At the r2SCAN level, a Zn atom (neighbours O at 1.94, 1.98 and 2.08 Å; nearest metal In at 2.83 Å; 5.28 Å from the defect) with the most spin in its sphere at an O vacancy holding one H (charge 0; as H on metal; the missing O was bonded to 1 In and 3 Zn; nearest metals Zn at 1.7 Å, Zn at 1.9 Å, Zn at 2.6 Å, In at 2.7 Å and Ga at 3.2 Å) in amorphous InGaZnO4 (remark: not checked against measurements; a learned potential made the glass; the isotropic part lacks core polarization; this form is never the stable one in HSE06) shows an isotropic ⁶⁷Zn hyperfine coupling constant of 391 MHz, a principal value of A(⁶⁷Zn) with the smallest magnitude of 379 MHz, an intermediate-magnitude principal component of the zinc-67 hyperfine interaction of 382 MHz and a largest-magnitude ⁶⁷Zn A-tensor principal component of 413 MHz.
At the r2SCAN level, a Zn atom (neighbours O at 2.00, 2.01, 2.03, 2.31, 2.33 and 2.45 Å; nearest metal Zn at 2.81 Å; 4.63 Å from the defect) at an O vacancy (charge +1; the missing O was bonded to 2 In and 1 Zn; nearest metals Zn at 1.7 Å, In at 1.8 Å, In at 2.3 Å, In at 3.3 Å and Zn at 3.6 Å) in amorphous indium zinc oxide with an atomic In:Zn ratio of 1:2 (remark: not checked against measurements; a learned potential made the glass; the isotropic part lacks core polarization; this form is never the stable one in HSE06) shows an isotropic ⁶⁷Zn hyperfine coupling constant of 5.3 MHz, a principal value of A(⁶⁷Zn) with the smallest magnitude of 4.8 MHz, an intermediate-magnitude principal component of the zinc-67 hyperfine interaction of 4.9 MHz and a largest-magnitude ⁶⁷Zn A-tensor principal component of 6.2 MHz.
According to LAK on r2SCAN geometries, a Zn atom (neighbours O at 1.87, 1.88 and 1.94 Å; H at 1.66 Å; nearest metal Zn at 3.06 Å; 1.66 Å from the defect) at interstitial H (charge 0; as H on metal; nearest metals Zn at 1.7 Å, Zn at 1.7 Å, Zn at 2.8 Å, Zn at 3.0 Å and Zn at 3.1 Å) in a-InGaZnO (In:Ga:Zn = 1:3:6) (remark: a learned potential made the glass; the structure isn't a minimum in HSE06; the isotropic part lacks core polarization; this form is never the stable one in HSE06) has an isotropic ⁶⁷Zn hyperfine coupling constant of -35.9 MHz, a principal value of A(⁶⁷Zn) with the smallest magnitude of -19.0 MHz, an intermediate-magnitude principal component of the zinc-67 hyperfine interaction of -37.3 MHz and a largest-magnitude ⁶⁷Zn A-tensor principal component of -51.3 MHz.
According to HSE06 on r2SCAN geometries, a Zn atom (neighbours O at 1.91, 1.97, 2.00 and 2.31 Å; nearest metal Ga at 2.82 Å; 2.06 Å from the defect) at an O vacancy (charge +1; the missing O was bonded to 2 Ga and 1 Zn; nearest metals Ga at 1.8 Å, Ga at 1.8 Å, Zn at 2.1 Å, Ga at 2.9 Å and Zn at 3.5 Å) in a-InGaZnO (In:Ga:Zn = 1:3:2) (remark: not checked against measurements; a learned potential made the glass; the isotropic part lacks core polarization; this form is never the stable one in HSE06) has an isotropic ⁶⁷Zn hyperfine coupling constant of -6.2 MHz, a principal value of A(⁶⁷Zn) with the smallest magnitude of 1.4 MHz, an intermediate-magnitude principal component of the zinc-67 hyperfine interaction of -9.7 MHz and a largest-magnitude ⁶⁷Zn A-tensor principal component of -10.3 MHz.
At the HSE06 on r2SCAN geometries level, a Zn atom (neighbours O at 1.96, 1.99, 1.99 and 2.00 Å; nearest metal Zn at 2.72 Å; 4.19 Å from the defect) at an O vacancy holding one H (charge 0; as H on metal; the missing O was bonded to 1 Ga and 3 Zn; nearest metals Zn at 1.7 Å, Zn at 1.9 Å, Zn at 2.3 Å, Ga at 2.7 Å and Zn at 3.3 Å) in amorphous gallium zinc oxide with an atomic Ga:Zn ratio of 1:2 (remark: not checked against measurements; a learned potential made the glass; the isotropic part lacks core polarization; this form is never the stable one in HSE06) shows an isotropic ⁶⁷Zn hyperfine coupling constant of 20.4 MHz, a principal value of A(⁶⁷Zn) with the smallest magnitude of 19.3 MHz, an intermediate-magnitude principal component of the zinc-67 hyperfine interaction of 19.5 MHz and a largest-magnitude ⁶⁷Zn A-tensor principal component of 22.3 MHz.
At the HSE06 on r2SCAN geometries level, a Zn atom (neighbours O at 1.87, 1.91 and 2.01 Å; nearest metal Ga at 3.11 Å; 2.41 Å from the defect) at an O vacancy (charge +1; the missing O was bonded to 1 In, 2 Ga and 1 Zn; nearest metals Ga at 1.8 Å, In at 2.4 Å, Ga at 2.4 Å, Zn at 2.4 Å and Ga at 3.5 Å) in a-InGaZnO (In:Ga:Zn = 1:2:1) (remark: not checked against measurements; a learned potential made the glass; the isotropic part lacks core polarization; this form is never the stable one in HSE06) shows an isotropic ⁶⁷Zn hyperfine coupling constant of 13.4 MHz, a principal value of A(⁶⁷Zn) with the smallest magnitude of 11.1 MHz, an intermediate-magnitude principal component of the zinc-67 hyperfine interaction of 11.9 MHz and a largest-magnitude ⁶⁷Zn A-tensor principal component of 17.2 MHz.
According to r2SCAN, a Zn atom (neighbours O at 1.92, 1.95, 2.06 and 2.07 Å; H at 1.90 Å; nearest metal Zn at 3.04 Å; 1.9 Å from the defect) at interstitial H (charge 0; as H on metal; nearest metals Zn at 1.8 Å, Zn at 1.9 Å, In at 2.0 Å, Zn at 2.4 Å and Ga at 3.2 Å) in a-InGaZnO (In:Ga:Zn = 2:1:1) (remark: a learned potential made the glass; the isotropic part lacks core polarization; this form is never the stable one in HSE06) has an isotropic ⁶⁷Zn hyperfine coupling constant of -16.8 MHz, a principal value of A(⁶⁷Zn) with the smallest magnitude of -9.6 MHz, an intermediate-magnitude principal component of the zinc-67 hyperfine interaction of -16.6 MHz and a largest-magnitude ⁶⁷Zn A-tensor principal component of -24.2 MHz.
At the r2SCAN level, a Zn atom (neighbours O at 1.94, 1.96 and 1.98 Å; H at 1.72 and 1.82 Å; nearest metal Ga at 3.05 Å; 1.72 Å from the defect) at an O vacancy holding two H (charge +1; as two H on metals; the missing O was bonded to 2 Ga and 1 Zn; nearest metals Ga at 1.7 Å, Zn at 1.8 Å, Ga at 2.9 Å, Zn at 3.5 Å and Zn at 3.5 Å) in amorphous gallium zinc oxide with an atomic Ga:Zn ratio of 1:5 (remark: a learned potential made the glass; the isotropic part lacks core polarization; this form is never the stable one in HSE06) shows an isotropic ⁶⁷Zn hyperfine coupling constant of -70.5 MHz, a principal value of A(⁶⁷Zn) with the smallest magnitude of -52.2 MHz, an intermediate-magnitude principal component of the zinc-67 hyperfine interaction of -69.4 MHz and a largest-magnitude ⁶⁷Zn A-tensor principal component of -89.9 MHz.
According to HSE06 on r2SCAN geometries, a Zn atom (neighbours O at 1.93, 1.95 and 1.95 Å; nearest metal Zn at 2.85 Å; 1.87 Å from the defect) at an O vacancy (charge +1; the missing O was bonded to 4 Zn; nearest metals Zn at 1.9 Å, Zn at 1.9 Å, Zn at 2.7 Å, Zn at 2.7 Å and Zn at 3.4 Å) in a-InGaZnO (In:Ga:Zn = 1:1:4) (remark: not checked against measurements; a learned potential made the glass; it may ionize in a larger cell; the isotropic part lacks core polarization; this form is never the stable one in HSE06) has an isotropic ⁶⁷Zn hyperfine coupling constant of 121 MHz, a principal value of A(⁶⁷Zn) with the smallest magnitude of 111 MHz, an intermediate-magnitude principal component of the zinc-67 hyperfine interaction of 115 MHz and a largest-magnitude ⁶⁷Zn A-tensor principal component of 136 MHz.
According to HSE06 on r2SCAN geometries, a Zn atom (neighbours O at 1.91, 2.00 and 2.03 Å; nearest metal Zn at 2.79 Å; 2.1 Å from the defect) at an O vacancy (charge +1; the missing O was bonded to 4 Zn; nearest metals Zn at 1.8 Å, Zn at 2.1 Å, Zn at 2.3 Å, Zn at 2.6 Å and Zn at 3.6 Å) in amorphous indium zinc oxide with an atomic In:Zn ratio of 1:5 (remark: not checked against measurements; a learned potential made the glass; it may ionize in a larger cell; the isotropic part lacks core polarization; this form is never the stable one in HSE06) has an isotropic ⁶⁷Zn hyperfine coupling constant of 31.2 MHz, a principal value of A(⁶⁷Zn) with the smallest magnitude of 24.8 MHz, an intermediate-magnitude principal component of the zinc-67 hyperfine interaction of 30.1 MHz and a largest-magnitude ⁶⁷Zn A-tensor principal component of 38.9 MHz.
At the r2SCAN level, a Zn atom (neighbours O at 1.92, 1.94, 2.11, 2.14 and 2.26 Å; nearest metal Zn at 2.77 Å; 3.85 Å from the defect) at interstitial H (charge 0; as H on metal; nearest metals Zn at 1.7 Å, Zn at 1.7 Å, Ga at 2.7 Å, Zn at 3.1 Å and In at 3.2 Å) in amorphous In-Ga-Zn oxide (In:Ga:Zn = 1:1:2) (remark: a learned potential made the glass; the structure isn't a minimum in HSE06; the isotropic part lacks core polarization; this form is never the stable one in HSE06) shows an isotropic ⁶⁷Zn hyperfine coupling constant of -6.9 MHz, a principal value of A(⁶⁷Zn) with the smallest magnitude of -4.7 MHz, an intermediate-magnitude principal component of the zinc-67 hyperfine interaction of -7.0 MHz and a largest-magnitude ⁶⁷Zn A-tensor principal component of -9.0 MHz.
At the HSE06 on r2SCAN geometries level, a Zn atom (neighbours O at 1.90, 2.06, 2.09 and 2.10 Å; H at 1.72 Å; nearest metal Zn at 2.86 Å; 1.72 Å from the defect) at interstitial H (charge 0; as H on metal; nearest metals Zn at 1.7 Å, Zn at 2.0 Å, Zn at 2.0 Å, Zn at 2.7 Å and Zn at 3.1 Å) in amorphous indium zinc oxide with an atomic In:Zn ratio of 1:3 (remark: a learned potential made the glass; the structure isn't a minimum in HSE06; the isotropic part lacks core polarization; this form is never the stable one in HSE06) shows an isotropic ⁶⁷Zn hyperfine coupling constant of 33.5 MHz, a principal value of A(⁶⁷Zn) with the smallest magnitude of 20.6 MHz, an intermediate-magnitude principal component of the zinc-67 hyperfine interaction of 29.7 MHz and a largest-magnitude ⁶⁷Zn A-tensor principal component of 50.2 MHz.
At the LAK on r2SCAN geometries level, a Zn atom (neighbours O at 1.97, 1.99, 2.13 and 2.17 Å; H at 1.76 Å; nearest metal Zn at 2.92 Å; 1.76 Å from the defect) at interstitial H (charge 0; as H on metal; nearest metals Zn at 1.7 Å, Zn at 1.8 Å, In at 3.0 Å, In at 3.1 Å and Zn at 3.2 Å) in amorphous In-Zn oxide (In:Zn = 1:1) (remark: a learned potential made the glass; the structure isn't a minimum in HSE06; the isotropic part lacks core polarization; this form is never the stable one in HSE06) shows an isotropic ⁶⁷Zn hyperfine coupling constant of -25.6 MHz, a principal value of A(⁶⁷Zn) with the smallest magnitude of -7.7 MHz, an intermediate-magnitude principal component of the zinc-67 hyperfine interaction of -27.4 MHz and a largest-magnitude ⁶⁷Zn A-tensor principal component of -41.5 MHz.
At the LAK on r2SCAN geometries level, a Zn atom (neighbours O at 1.94 and 2.05 Å; H at 1.63 Å; nearest metal Ga at 2.54 Å; 1.63 Å from the defect) at an O vacancy holding one H (charge 0; as H on metal; the missing O was bonded to 1 Ga and 3 Zn; nearest metals Zn at 1.7 Å, Zn at 2.0 Å, Ga at 2.2 Å, Zn at 2.7 Å and Ga at 3.3 Å) in amorphous gallium zinc oxide with an atomic Ga:Zn ratio of 1:1 (remark: not checked against measurements; a learned potential made the glass; the isotropic part lacks core polarization; this form is never the stable one in HSE06) shows an isotropic ⁶⁷Zn hyperfine coupling constant of 157 MHz, a principal value of A(⁶⁷Zn) with the smallest magnitude of 143 MHz, an intermediate-magnitude principal component of the zinc-67 hyperfine interaction of 146 MHz and a largest-magnitude ⁶⁷Zn A-tensor principal component of 182 MHz.
According to r2SCAN, a Zn atom (neighbours O at 1.90, 1.93 and 1.99 Å; H at 1.72 Å; nearest metal Zn at 3.17 Å; 1.72 Å from the defect) at interstitial H (charge 0; as H on metal; nearest metals Zn at 1.7 Å, Zn at 1.8 Å, Ga at 2.9 Å, In at 3.0 Å and Zn at 3.1 Å) in a-InGaZnO (In:Ga:Zn = 5:1:6) (remark: a learned potential made the glass; the structure isn't a minimum in HSE06; the isotropic part lacks core polarization; this form is never the stable one in HSE06) has an isotropic ⁶⁷Zn hyperfine coupling constant of -33.6 MHz, a principal value of A(⁶⁷Zn) with the smallest magnitude of -19.2 MHz, an intermediate-magnitude principal component of the zinc-67 hyperfine interaction of -35.0 MHz and a largest-magnitude ⁶⁷Zn A-tensor principal component of -46.6 MHz.
According to LAK on r2SCAN geometries, a Zn atom (neighbours O at 1.92, 1.97, 2.00 and 2.05 Å; H at 1.73 Å; nearest metal In at 2.93 Å; 1.73 Å from the defect) at interstitial H (charge 0; as H on metal; nearest metals Zn at 1.7 Å, In at 1.9 Å, In at 2.8 Å, Zn at 2.9 Å and Zn at 3.0 Å) in a-InGaZnO (In:Ga:Zn = 3:1:2) (remark: a learned potential made the glass; the structure isn't a minimum in HSE06; the isotropic part lacks core polarization; this form is never the stable one in HSE06) has an isotropic ⁶⁷Zn hyperfine coupling constant of -48.4 MHz, a principal value of A(⁶⁷Zn) with the smallest magnitude of -30.0 MHz, an intermediate-magnitude principal component of the zinc-67 hyperfine interaction of -51.4 MHz and a largest-magnitude ⁶⁷Zn A-tensor principal component of -63.9 MHz.